Computed values

[PET-MAD-S 1.6 (machine-learned potential)] Sr2MgGa7 in C222: shear modulus (Hill average) = 33.25 GPa, Young's modulus (Hill average) = 81.31 GPa, highest zone-centre vibration of the computed cell = 262.8 cm⁻¹, Poisson's ratio (Hill average) = 0.223, longitudinal speed of sound in a polycrystal = 4.169 km/s, transverse speed of sound in a polycrystal = 2.490 km/s